crystal & space group & method & superconducting transition temperature from anisotropic Eliashberg theory [K] & experimental value \\
\hline
AlSrSi & P-6m2, #187 & anisotropic Eliashberg theory in PBEsol & 4.8 & AlSrSi (phase not stated): superconducting temperature 5.1 K \\
Mo$_{6}$AgS$_{8}$ & R-3, #148 & anisotropic Eliashberg theory in PBEsol & 6.5 & superconducting temperature 8.5 K (Chevrel) \\
Tl$_{3}$Ho$_{5}$ & C2/m, #12 & anisotropic Eliashberg theory in PBEsol & 2.4 & - \\
Ti2MoZn & Fm-3m & anisotropic Eliashberg theory in PBEsol & 7.6 & - \\
ZrIrPtCu & Pmmm & anisotropic Eliashberg theory in PBEsol & 0.0 & - \\
Ni$_{2}$ScP$_{2}$ & I4/mmm, #139 & anisotropic Eliashberg theory in PBEsol & 0.0 & - \\
Ni$_{3}$MgB$_{2}$ & P6$_{2}$22, #180 & anisotropic Eliashberg theory in PBEsol & 0.0 & - \\
Rh$_{3}$Ca$_{2}$As & R-3m, #166 & anisotropic Eliashberg theory in PBEsol & 0.5 & - \\